Simulation summary

[r2SCAN+rVV10] P21/c-phase HfO₂ with 3.12% of the cation sites taken by V and 1.56% of the anion sites taken by N, stress-free, one quasi-random Hf31VO63N cell: mean Bader charge of V = 2.17 e, mean Bader charge of Hf = 2.72 e, mean Bader charge of O = -1.35 e, mean Bader charge of N = -1.14 e
[RPBE//r2SCAN+rVV10] hydroxylated monoclinic HfO₂(001) with 7.6 μ-OH per nm², after adsorbing 1.9 HF/nm², reaction HF(g) → HF(surface, split or whole), 1.05 nm² cell (remark: not checked against measurements): mean reaction energy (from zero up to this coverage) = -0.98 eV, mean reaction energy (from 0.9 per nm² up to this coverage) = -1.06 eV